{"compound": "amorphous Lu0.9Ca0.1O1.45 on 4H-SiC", "method": "dielectric-dependent PBE0", "remark": "a learned potential made the glass", "theoretical energy gap of the insulator [eV]": 5.537}
{"compound": "amorphous P0.8Y0.2O2.3 on GaN", "method": "dielectric-dependent PBE0", "remark": "a learned potential made the glass", "theoretical energy gap of the insulator [eV]": 9.274}
{"compound": "amorphous Hf0.9Al0.1O1.19N0.51 on GaP", "method": "dielectric-dependent PBE0", "remark": "a learned potential made the glass; this method failed its lab check", "theoretical energy gap of the insulator [eV]": 4.381}
{"compound": "amorphous Zr0.9Ga0.1O1.95/GaP interface", "method": "dielectric-dependent PBE0", "remark": "a learned potential made the glass; this method failed its lab check", "theoretical energy gap of the insulator [eV]": 5.646}
{"compound": "amorphous Al0.5B0.5O1.09N0.27/GaN interface", "method": "dielectric-dependent PBE0", "remark": "a learned potential made the glass", "theoretical energy gap of the insulator [eV]": 6.955}
{"compound": "amorphous P2O5 on Si", "method": "dielectric-dependent PBE0", "remark": "a learned potential made the glass; this method failed its lab check", "theoretical energy gap of the insulator [eV]": 8.908}
{"compound": "amorphous B2Ti2O7/AlGaAs2 interface", "method": "dielectric-dependent PBE0", "remark": "a learned potential made the glass; this method failed its lab check", "theoretical energy gap of the insulator [eV]": 6.172}
{"compound": "amorphous Mg2Y2O5/Ge interface", "method": "dielectric-dependent PBE0", "remark": "a learned potential made the glass; this method failed its lab check", "theoretical energy gap of the insulator [eV]": 5.671}
{"compound": "amorphous TiO2 on Ga2AsSb", "method": "dielectric-dependent PBE0", "remark": "a learned potential made the glass; this method failed its lab check", "theoretical energy gap of the insulator [eV]": 4.660}
{"compound": "amorphous Al0.6Si0.4O1.7/monolayer MoS2 interface", "method": "dielectric-dependent PBE0", "remark": "a learned potential made the glass; this method failed its lab check", "theoretical energy gap of the insulator [eV]": 8.139}
{"compound": "amorphous Sc0.6Sn0.4O1.7/4H-SiC interface", "method": "dielectric-dependent PBE0", "remark": "a learned potential made the glass", "theoretical energy gap of the insulator [eV]": 4.645}
{"compound": "amorphous Ga0.9Zr0.1O1.55/4H-SiC interface", "method": "dielectric-dependent PBE0", "remark": "a learned potential made the glass", "theoretical energy gap of the insulator [eV]": 4.924}
{"compound": "amorphous Si3N4 on InGaAs2", "method": "dielectric-dependent PBE0", "remark": "a learned potential made the glass; this method failed its lab check", "theoretical energy gap of the insulator [eV]": 4.655}
{"compound": "amorphous Si2Tb2O7/InP interface", "method": "dielectric-dependent PBE0", "remark": "a learned potential made the glass; this method failed its lab check; 4f levels left out", "theoretical energy gap of the insulator [eV]": 7.243}
{"compound": "amorphous Hf0.6Ge0.4O2/4H-SiC interface", "method": "dielectric-dependent PBE0", "remark": "a learned potential made the glass", "theoretical energy gap of the insulator [eV]": 6.238}
{"compound": "amorphous Ga0.7Si0.3O1.65 on GaN", "method": "dielectric-dependent PBE0", "remark": "a learned potential made the glass", "theoretical energy gap of the insulator [eV]": 6.032}
{"compound": "amorphous B0.6Lu0.4O1.09N0.27 on SiGe", "method": "dielectric-dependent PBE0", "remark": "a learned potential made the glass; this method failed its lab check", "theoretical energy gap of the insulator [eV]": 6.143}
{"compound": "amorphous Y0.7Si0.3O1.65/GaN interface", "method": "dielectric-dependent PBE0", "remark": "a learned potential made the glass", "theoretical energy gap of the insulator [eV]": 6.551}
{"compound": "amorphous Hf0.9Tm0.1O1.95/4H-SiC interface", "method": "dielectric-dependent PBE0", "remark": "a learned potential made the glass; 4f levels left out", "theoretical energy gap of the insulator [eV]": 6.124}
{"compound": "amorphous Al0.9Y0.1O1.5 on SiGe", "method": "dielectric-dependent PBE0", "remark": "a learned potential made the glass; this method failed its lab check", "theoretical energy gap of the insulator [eV]": 7.048}
{"compound": "amorphous Sc0.5Si0.5O1.07N0.46/GaN interface", "method": "dielectric-dependent PBE0", "remark": "a learned potential made the glass", "theoretical energy gap of the insulator [eV]": 5.624}
{"compound": "amorphous Ga0.9Be0.1O1.05N0.26/GaN interface", "method": "dielectric-dependent PBE0", "remark": "a learned potential made the glass", "theoretical energy gap of the insulator [eV]": 4.040}
{"compound": "amorphous Al0.8Sm0.2O1.5 on 4H-SiC", "method": "dielectric-dependent PBE0", "remark": "a learned potential made the glass; 4f levels left out", "theoretical energy gap of the insulator [eV]": 6.768}
{"compound": "amorphous Hf0.8Al0.2O1.16N0.5 on 4H-SiC", "method": "dielectric-dependent PBE0", "remark": "a learned potential made the glass", "theoretical energy gap of the insulator [eV]": 4.323}